Simulation summary

reactant complex of the gas-phase insertion Si(CH3)3(N(CH3)2) + SiH2 → CH3N(CH3)Si(CH3)2SiH2CH3, singlet; ωB97M-V//ωB97X-D3(BJ) (remark: not checked against measurements); 298 K enthalpy referenced to the isolated reactants -130.7 kJ/mol
the product complex of the gas-phase reaction Hf(CH3)2Cp2 + Si(O)(OSiH3)3 → Hf(CH2)(CH3)Cp2 + Si(OH)(OSiH3)3, doublet; second reactant: a molecular model of a non-bridging oxygen, which is an Si-O radical; surface modeled: silica; ωB97M-V//ωB97X-D3(BJ) (remark: not checked against measurements); 298 K enthalpy referenced to the isolated reactants -140.1 kJ/mol
the reactant complex of the gas-phase abstraction Pt(MeCp)(CH3)3 + CH3 → Pt(MeCp)(CH2)(CH3)2 + CH4, doublet; PBE0-D3(BJ)//ωB97X-D3(BJ) (remark: not checked against measurements); 298 K enthalpy referenced to the isolated reactants -4.2 kJ/mol
reactant complex of the gas-phase abstraction Ru(EtCp)2 + OH → Ru(cyclo[C(CH2CH2)CHCHCHCH])(EtCp) + H2O, doublet; r2SCAN-D4//ωB97X-D3(BJ) (remark: not checked against measurements); 298 K enthalpy referenced to the isolated reactants -57.2 kJ/mol
the reactant complex of the gas-phase protolysis RhCl3 + HCOOH → Rh(HCOO)Cl2 + HCl, singlet; PBE0-D3(BJ)//ωB97X-D3(BJ) (remark: not checked against measurements; a ground state's spin is unsure); 298 K enthalpy referenced to the isolated reactants -107.9 kJ/mol
an intermediate of the gas-phase ligand exchange Nb(CH3O)5 + Al(CH3)3 → Nb(CH3O)4(CH3) + Al(CH3O)(CH3)2, singlet, with both the old and the new bonds; PW6B95-D3(BJ)//ωB97X-D3(BJ) (remark: not checked against measurements); 298 K enthalpy referenced to the isolated reactants -122.8 kJ/mol
TiI₄·CH₃CH(CH₃)OH adduct preceding gas-phase protolysis to Ti(CH₃CH(CH₃)O)I3 and HI, singlet; ωB97M-V//ωB97X-D3(BJ) (remark: not checked against measurements); 298 K enthalpy referenced to the isolated reactants -53.1 kJ/mol
initial complex formed between Ni(CO)₃ and CH₃OH in the gas phase before the oxidative-addition step that yields NiH(CH₃O)(CO)₃, singlet; PW6B95-D3(BJ)//ωB97X-D3(BJ) (remark: not checked against measurements); 298 K enthalpy referenced to the isolated reactants -19.4 kJ/mol
product complex of the gas-phase reaction RuCp2 + SiF(OSiH3)3 → RuCpF + Si(OSiH3)3(cyclo[CHCHCHCHCH]), singlet; second reactant: a molecular model of a fluoride; surface modeled: silica; PW6B95-D3(BJ)//ωB97X-D3(BJ) (remark: not checked against measurements); 298 K enthalpy referenced to the isolated reactants 206.1 kJ/mol
intermediate in the gas-phase exchange of ligands between Ga(CH₃)₃ and TiCl₄ to give Ga(CH₃)₂Cl and Ti(CH₃)Cl₃, singlet, with both the old and the new bonds; PW6B95-D3(BJ)//ωB97X-D3(BJ) (remark: not checked against measurements); 298 K enthalpy referenced to the isolated reactants -5.4 kJ/mol
reactant complex of the gas-phase protolysis Ti(N(CH3)2)4 + HCOOH → Ti(N(CH3)2)3(HCOO) + HN(CH3)2, singlet; ωB97M-V//ωB97X-D3(BJ) (remark: not checked against measurements); 298 K enthalpy referenced to the isolated reactants -47.7 kJ/mol
WCl₅·(CH₃)₂NNH₂ adduct preceding gas-phase protolysis to W(CH₃N(CH₃)NH)Cl₄ and HCl, doublet; PBE0-D3(BJ)//ωB97X-D3(BJ) (remark: not checked against measurements; strong spin-orbit coupling is left out); 298 K enthalpy referenced to the isolated reactants -114.5 kJ/mol
complex formed by RhCl(CO)₂ and SiH₃N(CH₃)₂ in the gas phase before they exchange ligands to produce Rh(N(CH₃)₂)(CO)₂ and SiH₃Cl, singlet; ωB97M-V//ωB97X-D3(BJ) (remark: not checked against measurements); 298 K enthalpy referenced to the isolated reactants -137.6 kJ/mol
reactant complex of the gas-phase abstraction Ru(C6H6)(chd) + OH → Ru(cyclo[CH2CHCHCHCHCH])(C6H6) + H2O, doublet; chd: 1,3-cyclohexadiene; PBE0-D3(BJ)//ωB97X-D3(BJ) (remark: not checked against measurements); 298 K enthalpy referenced to the isolated reactants -136.6 kJ/mol
intermediate of the gas-phase silylation Ru(MeCp)2 + SiH4 → Ru(MeCp)(SiH3) + MeCpH, singlet, whose only reacting bonds are the old Ru-C and the new Ru-Si; MeCpH: 1-methylcyclopentadiene; ωB97M-V//ωB97X-D3(BJ) (remark: not checked against measurements); 298 K enthalpy referenced to the isolated reactants 110.9 kJ/mol
entrance-channel complex of the gas-phase Si(CH₃)₃(OCH₃) + Si(O)(OSiH₃)₃ → Si(CH₃)₃(OCH₂) + Si(OH)(OSiH₃)₃ reaction, doublet; second reactant: a molecular model of a non-bridging oxygen, which is an Si-O radical; surface modeled: silica; r2SCAN-D4//ωB97X-D3(BJ) (remark: not checked against measurements); 298 K enthalpy referenced to the isolated reactants -47.4 kJ/mol
exit-channel complex of the gas-phase MoOCl₄ + Si(OSiH₃)₃ → MoOCl₃ + SiCl(OSiH₃)₃ reaction, doublet; second reactant: a molecular model of an E′ centre, which is a threefold Si with an unpaired electron; surface modeled: silica; ωB97M-V//ωB97X-D3(BJ) (remark: not checked against measurements); 298 K enthalpy referenced to the isolated reactants -384.3 kJ/mol
exit-channel complex of the gas-phase Rh(CH₂CHCH₂)₃ + AlH₃ → RhH(CH₂CHCH₂)₂ + AlH₂(CH₂CHCH₂) ligand exchange, singlet; PW6B95-D3(BJ)//ωB97X-D3(BJ) (remark: not checked against measurements); 298 K enthalpy referenced to the isolated reactants -153.6 kJ/mol
initial complex formed between RhCl(CO) and CH₄ in the gas phase before the oxidative-addition step that yields RhH(CH₃)Cl(CO), triplet; r2SCAN-D4//ωB97X-D3(BJ) (remark: not checked against measurements; a structure keeps a stray imaginary mode); 298 K enthalpy referenced to the isolated reactants -14.5 kJ/mol
exit-channel complex of the gas-phase MoCl₅ + SiH(NH₂)₃ → MoHCl₄ + SiCl(NH₂)₃ reaction, doublet; second reactant: a molecular model of a hydride on nitride; surface modeled: silicon nitride; ωB97M-V//ωB97X-D3(BJ) (remark: not checked against measurements); 298 K enthalpy referenced to the isolated reactants -158.3 kJ/mol
entrance-channel complex for gas-phase MoOF₄ + Si(OH)(OSiH₃)₃ → MoO(OSi(OSiH₃)₃)F₃ + HF, singlet; second reactant: a molecular model of a lone silanol; surface modeled: silica; PW6B95-D3(BJ)//ωB97X-D3(BJ) (remark: not checked against measurements); 298 K enthalpy referenced to the isolated reactants -77.7 kJ/mol
product complex of the gas-phase reaction Si(OCH3)3(CH2CH2CH3) + Si(OH)(OSiH3)3 → Si(OCH3)2(CH2CH2CH3)(OSi(OSiH3)3) + CH3OH, singlet; second reactant: a molecular model of a lone silanol; surface modeled: silica; PW6B95-D3(BJ)//ωB97X-D3(BJ) (remark: not checked against measurements); 298 K enthalpy referenced to the isolated reactants -71.7 kJ/mol
reactant complex for gas-phase abstraction from Zn(C₂H₅)₂ by OH to give Zn(CH₃CH)(C₂H₅) and H₂O, doublet; ωB97M-V//ωB97X-D3(BJ) (remark: not checked against measurements); 298 K enthalpy referenced to the isolated reactants -169.3 kJ/mol
initial complex formed between Co(CO)₃ and Si₂H₆ in the gas phase before the oxidative-addition step that yields Co(SiH₃)₂(CO)₃, doublet; PW6B95-D3(BJ)//ωB97X-D3(BJ) (remark: not checked against measurements); 298 K enthalpy referenced to the isolated reactants -49.9 kJ/mol
reactant complex of the gas-phase ligand exchange Cu(Me-amd) + Si2H6 → CuH + CH3NC(CH3)N(CH3)SiH2SiH3, singlet; Me-amd: N,N'-dimethylacetamidinate; r2SCAN-D4//ωB97X-D3(BJ) (remark: not checked against measurements); 298 K enthalpy referenced to the isolated reactants -155.7 kJ/mol
product complex of the gas-phase ligand exchange Cu(dmap)2 + Si2H6 → CuH(dmap) + CH3N(CH3)CH2CH(CH3)OSiH2SiH3, doublet; dmap: 1-dimethylamino-2-propoxide; PBE0-D3(BJ)//ωB97X-D3(BJ) (remark: not checked against measurements); 298 K enthalpy referenced to the isolated reactants -33.7 kJ/mol
gas-phase adduct of MoCl₄ with N₂H₄ preceding protonolysis to Mo(NH₂NH)Cl₃ and HCl, triplet; r2SCAN-D4//ωB97X-D3(BJ) (remark: not checked against measurements); 298 K enthalpy referenced to the isolated reactants -116.2 kJ/mol
intermediate in the gas-phase exchange of ligands between Ta(CH₃)₃Cl₂ and BH₃ to give TaH(CH₃)₃Cl and BH₂Cl, singlet, with both the old and the new bonds; PBE0-D3(BJ)//ωB97X-D3(BJ) (remark: not checked against measurements); 298 K enthalpy referenced to the isolated reactants -89.1 kJ/mol
an intermediate of the gas-phase ligand exchange MoO2F2 + AlH3 → MoH(O)2F + AlH2F, singlet, with both the old and the new bonds; r2SCAN-D4//ωB97X-D3(BJ) (remark: not checked against measurements); 298 K enthalpy referenced to the isolated reactants -129.0 kJ/mol
the reactant complex of the gas-phase abstraction In(CH3)3 + CH3 → In(CH2)(CH3)2 + CH4, doublet; PBE0-D3(BJ)//ωB97X-D3(BJ) (remark: not checked against measurements); 298 K enthalpy referenced to the isolated reactants -19.2 kJ/mol
product complex of the gas-phase reaction MoF6 + Si(OH)(NH2)3 → Mo(OSi(NH2)3)F5 + HF, singlet; second reactant: a molecular model of a silanol on nitride; surface modeled: silicon nitride; PW6B95-D3(BJ)//ωB97X-D3(BJ) (remark: not checked against measurements); 298 K enthalpy referenced to the isolated reactants -83.5 kJ/mol
reactant complex of the gas-phase oxidative addition Rh(acac)(cod) + HCl → RhH(acac)(cod)Cl, singlet; acac: acetylacetonate, cod: 1,5-cyclooctadiene; PW6B95-D3(BJ)//ωB97X-D3(BJ) (remark: not checked against measurements); 298 K enthalpy referenced to the isolated reactants -29.2 kJ/mol